Q: What does HSE06 + Boltzmann transport with a constant mean free path give for LuNi₂ Laves phase (r2SCAN-relaxed structure) (remark: not checked against measurements)?
A: The [ρ(B) − ρ(0)]/ρ(0) (orbital, B ⊥ J, mean of three axes, Bλ = 100 T nm) is 1.8 %, the [ρ(B) − ρ(0)]/ρ(0) (orbital, B ⊥ J, mean of three axes, Bλ = 1000 T nm) is 45 %, the longitudinal orbital magnetoresistance Δρ/ρ at Bℓ = 100 T nm, averaged over three axes is 0.74 % and the longitudinal orbital magnetoresistance Δρ/ρ at Bℓ = 1000 T nm, averaged over three axes is 16 %.

Task: estimate the LAK + Boltzmann transport with a constant mean free path result for monoclinic SrIn₄ [C2/m, No. 12] (r2SCAN-optimized geometry with lattice parameters b < c < a) (remark: not checked against measurements).
Answer: [ρ(B) − ρ(0)]/ρ(0) (orbital, B ⊥ J, mean of three axes, Bλ = 100 T nm) 4.5 %, [ρ(B) − ρ(0)]/ρ(0) (orbital, B ⊥ J, mean of three axes, Bλ = 1000 T nm) 97 %, longitudinal orbital magnetoresistance Δρ/ρ at Bℓ = 100 T nm, averaged over three axes 2.1 % and longitudinal orbital magnetoresistance Δρ/ρ at Bℓ = 1000 T nm, averaged over three axes 36 %

Task: estimate the HSE06 + Boltzmann transport with a constant mean free path result for orthorhombic Ca₂InN [Cmcm, No. 63] (after r2SCAN structural relaxation, unit cell with a < c < b) (remark: not checked against measurements).
Answer: [ρ(B) − ρ(0)]/ρ(0) (orbital, B ⊥ J, mean of three axes, Bλ = 100 T nm) 1.9 %, [ρ(B) − ρ(0)]/ρ(0) (orbital, B ⊥ J, mean of three axes, Bλ = 1000 T nm) 65 %, longitudinal orbital magnetoresistance Δρ/ρ at Bℓ = 100 T nm, averaged over three axes 0.54 % and longitudinal orbital magnetoresistance Δρ/ρ at Bℓ = 1000 T nm, averaged over three axes 14 %

Task: estimate the HSE06 + Boltzmann transport with a constant mean free path result for hexagonal Zr₆CuBi₂ [P-62m, No. 189] (r2SCAN-relaxed structure) (remark: not checked against measurements).
Answer: [ρ(B) − ρ(0)]/ρ(0) (orbital, B ⊥ J, mean of three axes, Bλ = 100 T nm) 0.93 %, [ρ(B) − ρ(0)]/ρ(0) (orbital, B ⊥ J, mean of three axes, Bλ = 1000 T nm) 34 %, longitudinal orbital magnetoresistance Δρ/ρ at Bℓ = 100 T nm, averaged over three axes 0.46 % and longitudinal orbital magnetoresistance Δρ/ρ at Bℓ = 1000 T nm, averaged over three axes 17 %

Q: What does PBEsol + Boltzmann transport with a constant mean free path give for Zr₂TlC MAX phase (r2SCAN-relaxed structure) (remark: not checked against measurements)?
A: The [ρ(B) − ρ(0)]/ρ(0) (orbital, B ⊥ J, mean of three axes, Bλ = 100 T nm) is 2.0 %, the [ρ(B) − ρ(0)]/ρ(0) (orbital, B ⊥ J, mean of three axes, Bλ = 1000 T nm) is 44 %, the longitudinal orbital magnetoresistance Δρ/ρ at Bℓ = 100 T nm, averaged over three axes is 0.41 % and the longitudinal orbital magnetoresistance Δρ/ρ at Bℓ = 1000 T nm, averaged over three axes is 6.5 %.

Task: estimate the r2SCAN + Boltzmann transport with a constant mean free path result for hexagonal MgCo₆Ge₆ [P6/mmm, No. 191] (r2SCAN-relaxed structure) (remark: not checked against measurements).
Answer: [ρ(B) − ρ(0)]/ρ(0) (orbital, B ⊥ J, mean of three axes, Bλ = 100 T nm) 2.1 %, [ρ(B) − ρ(0)]/ρ(0) (orbital, B ⊥ J, mean of three axes, Bλ = 1000 T nm) 35 %, longitudinal orbital magnetoresistance Δρ/ρ at Bℓ = 100 T nm, averaged over three axes 1.2 % and longitudinal orbital magnetoresistance Δρ/ρ at Bℓ = 1000 T nm, averaged over three axes 17 %

Task: estimate the r2SCAN + Boltzmann transport with a constant mean free path result for hexagonal ScPdGe [P-62m, No. 189] (r2SCAN-relaxed structure) (remark: not checked against measurements).
Answer: [ρ(B) − ρ(0)]/ρ(0) (orbital, B ⊥ J, mean of three axes, Bλ = 100 T nm) 1.9 %, [ρ(B) − ρ(0)]/ρ(0) (orbital, B ⊥ J, mean of three axes, Bλ = 1000 T nm) 46 %, longitudinal orbital magnetoresistance Δρ/ρ at Bℓ = 100 T nm, averaged over three axes 1.1 % and longitudinal orbital magnetoresistance Δρ/ρ at Bℓ = 1000 T nm, averaged over three axes 20 %

Q: What does r2SCAN + Boltzmann transport with a constant mean free path give for NiCo2S4 [Fd-3m] (r2SCAN structure) (remark: not checked against measurements)?
A: The [ρ(B) − ρ(0)]/ρ(0) (orbital, B ⊥ J, mean of three axes, Bλ = 100 T nm) is 2.4 %, the [ρ(B) − ρ(0)]/ρ(0) (orbital, B ⊥ J, mean of three axes, Bλ = 1000 T nm) is 46 %, the longitudinal orbital magnetoresistance Δρ/ρ at Bℓ = 100 T nm, averaged over three axes is 0.72 % and the longitudinal orbital magnetoresistance Δρ/ρ at Bℓ = 1000 T nm, averaged over three axes is 10 %.

Task: estimate the HSE06 + Boltzmann transport with a constant mean free path result for orthorhombic LuZn₃ [Pnma, No. 62] (structure optimized with r2SCAN, axes chosen so that c > a > b) (remark: not checked against measurements).
Answer: [ρ(B) − ρ(0)]/ρ(0) (orbital, B ⊥ J, mean of three axes, Bλ = 100 T nm) 2.7 %, [ρ(B) − ρ(0)]/ρ(0) (orbital, B ⊥ J, mean of three axes, Bλ = 1000 T nm) 53 %, longitudinal orbital magnetoresistance Δρ/ρ at Bℓ = 100 T nm, averaged over three axes 0.82 % and longitudinal orbital magnetoresistance Δρ/ρ at Bℓ = 1000 T nm, averaged over three axes 15 %

Task: estimate the r2SCAN+SOC + Boltzmann transport with a constant mean free path result for orthorhombic LuSn₂ [Cmcm, No. 63] (geometry optimized at the r²SCAN level, axis convention c < a < b) (remark: not checked against measurements).
Answer: [ρ(B) − ρ(0)]/ρ(0) (orbital, B ⊥ J, mean of three axes, Bλ = 100 T nm) 1.9 %, [ρ(B) − ρ(0)]/ρ(0) (orbital, B ⊥ J, mean of three axes, Bλ = 1000 T nm) 47 %, longitudinal orbital magnetoresistance Δρ/ρ at Bℓ = 100 T nm, averaged over three axes 0.97 % and longitudinal orbital magnetoresistance Δρ/ρ at Bℓ = 1000 T nm, averaged over three axes 22 %

Q: What does LAK + Boltzmann transport with a constant mean free path give for monoclinic Ba₃Ge₂N₂ [P2₁/m, No. 11] (structure optimized with r2SCAN, axes chosen so that c > a > b) (remark: not checked against measurements; without dispersion, so weakly bound layers or chains may lie too far apart)?
A: The [ρ(B) − ρ(0)]/ρ(0) (orbital, B ⊥ J, mean of three axes, Bλ = 100 T nm) is 1.4 %, the [ρ(B) − ρ(0)]/ρ(0) (orbital, B ⊥ J, mean of three axes, Bλ = 1000 T nm) is 65 %, the longitudinal orbital magnetoresistance Δρ/ρ at Bℓ = 100 T nm, averaged over three axes is 1.6 % and the longitudinal orbital magnetoresistance Δρ/ρ at Bℓ = 1000 T nm, averaged over three axes is 59 %.

Q: What does HSE06 + Boltzmann transport with a constant mean free path give for 1H-CaAlSi [P-6m2] (r2SCAN structure) (remark: not checked against measurements)?
A: The [ρ(B) − ρ(0)]/ρ(0) (orbital, B ⊥ J, mean of three axes, Bλ = 100 T nm) is 0.42 %, the [ρ(B) − ρ(0)]/ρ(0) (orbital, B ⊥ J, mean of three axes, Bλ = 1000 T nm) is 19 %, the longitudinal orbital magnetoresistance Δρ/ρ at Bℓ = 100 T nm, averaged over three axes is 0.22 % and the longitudinal orbital magnetoresistance Δρ/ρ at Bℓ = 1000 T nm, averaged over three axes is 12 %.

Q: What does LAK + Boltzmann transport with a constant mean free path give for C15 Al₂Sc [Fd-3m, No. 227] (r2SCAN-relaxed structure) (remark: not checked against measurements)?
A: The [ρ(B) − ρ(0)]/ρ(0) (orbital, B ⊥ J, mean of three axes, Bλ = 100 T nm) is 1.3 %, the [ρ(B) − ρ(0)]/ρ(0) (orbital, B ⊥ J, mean of three axes, Bλ = 1000 T nm) is 42 %, the longitudinal orbital magnetoresistance Δρ/ρ at Bℓ = 100 T nm, averaged over three axes is 0.94 % and the longitudinal orbital magnetoresistance Δρ/ρ at Bℓ = 1000 T nm, averaged over three axes is 25 %.

Q: What does PBEsol + Boltzmann transport with a constant mean free path give for RbBi2 [Fd-3m] (r2SCAN structure) (remark: not checked against measurements; without dispersion, so weakly bound layers or chains may lie too far apart)?
A: The [ρ(B) − ρ(0)]/ρ(0) (orbital, B ⊥ J, mean of three axes, Bλ = 100 T nm) is 3.4 %, the [ρ(B) − ρ(0)]/ρ(0) (orbital, B ⊥ J, mean of three axes, Bλ = 1000 T nm) is 79 %, the longitudinal orbital magnetoresistance Δρ/ρ at Bℓ = 100 T nm, averaged over three axes is 2.3 % and the longitudinal orbital magnetoresistance Δρ/ρ at Bℓ = 1000 T nm, averaged over three axes is 45 %.

Task: estimate the HSE06 + Boltzmann transport with a constant mean free path result for Sc3PbB [Pm-3m] (r2SCAN structure) (remark: not checked against measurements).
Answer: [ρ(B) − ρ(0)]/ρ(0) (orbital, B ⊥ J, mean of three axes, Bλ = 100 T nm) 9.2 %, [ρ(B) − ρ(0)]/ρ(0) (orbital, B ⊥ J, mean of three axes, Bλ = 1000 T nm) 190 %, longitudinal orbital magnetoresistance Δρ/ρ at Bℓ = 100 T nm, averaged over three axes 4.5 % and longitudinal orbital magnetoresistance Δρ/ρ at Bℓ = 1000 T nm, averaged over three axes 45 %

Q: What does PBEsol + Boltzmann transport with a constant mean free path give for nisbite (NiSb₂) (geometry optimized at the r²SCAN level, axis convention c < a < b) (remark: not checked against measurements)?
A: The [ρ(B) − ρ(0)]/ρ(0) (orbital, B ⊥ J, mean of three axes, Bλ = 100 T nm) is 1.5 %, the [ρ(B) − ρ(0)]/ρ(0) (orbital, B ⊥ J, mean of three axes, Bλ = 1000 T nm) is 41 %, the longitudinal orbital magnetoresistance Δρ/ρ at Bℓ = 100 T nm, averaged over three axes is 0.69 % and the longitudinal orbital magnetoresistance Δρ/ρ at Bℓ = 1000 T nm, averaged over three axes is 17 %.

Task: estimate the HSE06 + Boltzmann transport with a constant mean free path result for orthorhombic ScPdSi [Pnma, No. 62] (structure optimized with r2SCAN, axes chosen so that c > a > b) (remark: not checked against measurements).
Answer: [ρ(B) − ρ(0)]/ρ(0) (orbital, B ⊥ J, mean of three axes, Bλ = 100 T nm) 1.2 %, [ρ(B) − ρ(0)]/ρ(0) (orbital, B ⊥ J, mean of three axes, Bλ = 1000 T nm) 40 %, longitudinal orbital magnetoresistance Δρ/ρ at Bℓ = 100 T nm, averaged over three axes 0.66 % and longitudinal orbital magnetoresistance Δρ/ρ at Bℓ = 1000 T nm, averaged over three axes 18 %

Q: What does r2SCAN + Boltzmann transport with a constant mean free path give for cubic Rh₂P [Fm-3m, No. 225] (r2SCAN-relaxed structure) (remark: not checked against measurements)?
A: The [ρ(B) − ρ(0)]/ρ(0) (orbital, B ⊥ J, mean of three axes, Bλ = 100 T nm) is 0.28 %, the [ρ(B) − ρ(0)]/ρ(0) (orbital, B ⊥ J, mean of three axes, Bλ = 1000 T nm) is 13 %, the longitudinal orbital magnetoresistance Δρ/ρ at Bℓ = 100 T nm, averaged over three axes is 0.074 % and the longitudinal orbital magnetoresistance Δρ/ρ at Bℓ = 1000 T nm, averaged over three axes is 2.0 %.

Q: What does LAK + Boltzmann transport with a constant mean free path give for hexagonal ZrRu₂ [P6₃/mmc, No. 194] (r2SCAN-relaxed structure) (remark: not checked against measurements)?
A: The [ρ(B) − ρ(0)]/ρ(0) (orbital, B ⊥ J, mean of three axes, Bλ = 100 T nm) is 3.8 %, the [ρ(B) − ρ(0)]/ρ(0) (orbital, B ⊥ J, mean of three axes, Bλ = 1000 T nm) is 74 %, the longitudinal orbital magnetoresistance Δρ/ρ at Bℓ = 100 T nm, averaged over three axes is 1.9 % and the longitudinal orbital magnetoresistance Δρ/ρ at Bℓ = 1000 T nm, averaged over three axes is 25 %.

Task: estimate the r2SCAN + Boltzmann transport with a constant mean free path result for CsCl-type ScAl (r2SCAN-relaxed structure) (remark: not checked against measurements).
Answer: [ρ(B) − ρ(0)]/ρ(0) (orbital, B ⊥ J, mean of three axes, Bλ = 100 T nm) 0.29 %, [ρ(B) − ρ(0)]/ρ(0) (orbital, B ⊥ J, mean of three axes, Bλ = 1000 T nm) 26 %, longitudinal orbital magnetoresistance Δρ/ρ at Bℓ = 100 T nm, averaged over three axes 0.006 % and longitudinal orbital magnetoresistance Δρ/ρ at Bℓ = 1000 T nm, averaged over three axes 0.17 %

Q: What does LAK + Boltzmann transport with a constant mean free path give for orthorhombic HfPdSi [Pnma, No. 62] (structure optimized with r2SCAN, axes chosen so that c > a > b) (remark: not checked against measurements; its Fermi surface is small, so slight doping could change this greatly)?
A: The [ρ(B) − ρ(0)]/ρ(0) (orbital, B ⊥ J, mean of three axes, Bλ = 100 T nm) is 6.2 %, the [ρ(B) − ρ(0)]/ρ(0) (orbital, B ⊥ J, mean of three axes, Bλ = 1000 T nm) is 180 %, the longitudinal orbital magnetoresistance Δρ/ρ at Bℓ = 100 T nm, averaged over three axes is 1.2 % and the longitudinal orbital magnetoresistance Δρ/ρ at Bℓ = 1000 T nm, averaged over three axes is 15 %.

Q: What does PBEsol + Boltzmann transport with a constant mean free path give for NbReSi [Ima2] (r2SCAN structure, axes c < a < b) (remark: not checked against measurements)?
A: The [ρ(B) − ρ(0)]/ρ(0) (orbital, B ⊥ J, mean of three axes, Bλ = 100 T nm) is 2.4 %, the [ρ(B) − ρ(0)]/ρ(0) (orbital, B ⊥ J, mean of three axes, Bλ = 1000 T nm) is 70 %, the longitudinal orbital magnetoresistance Δρ/ρ at Bℓ = 100 T nm, averaged over three axes is 0.92 % and the longitudinal orbital magnetoresistance Δρ/ρ at Bℓ = 1000 T nm, averaged over three axes is 18 %.

Q: What does LAK + Boltzmann transport with a constant mean free path give for orthorhombic ScOsB₂ [Pnma, No. 62] (structure optimized with r2SCAN, axes chosen so that c > a > b) (remark: not checked against measurements)?
A: The [ρ(B) − ρ(0)]/ρ(0) (orbital, B ⊥ J, mean of three axes, Bλ = 100 T nm) is 1.7 %, the [ρ(B) − ρ(0)]/ρ(0) (orbital, B ⊥ J, mean of three axes, Bλ = 1000 T nm) is 47 %, the longitudinal orbital magnetoresistance Δρ/ρ at Bℓ = 100 T nm, averaged over three axes is 1.1 % and the longitudinal orbital magnetoresistance Δρ/ρ at Bℓ = 1000 T nm, averaged over three axes is 19 %.

Q: What does PBEsol + Boltzmann transport with a constant mean free path give for ZrGe2 [Cmcm] (r2SCAN structure, axes c < a < b) (remark: not checked against measurements)?
A: The [ρ(B) − ρ(0)]/ρ(0) (orbital, B ⊥ J, mean of three axes, Bλ = 100 T nm) is 3.2 %, the [ρ(B) − ρ(0)]/ρ(0) (orbital, B ⊥ J, mean of three axes, Bλ = 1000 T nm) is 83 %, the longitudinal orbital magnetoresistance Δρ/ρ at Bℓ = 100 T nm, averaged over three axes is 1.8 % and the longitudinal orbital magnetoresistance Δρ/ρ at Bℓ = 1000 T nm, averaged over three axes is 39 %.